Calculated properties

Sr2Al2Si2P3N3 (space group P1) | DFT-r2SCAN | computed E_g: 2.0 eV
PtCu3 (space group Pm-3m), external pressure of 3 GPa | DFT-r2SCAN | min. optical phonon freq. at Γ (imag. as negative): 142.8 1/cm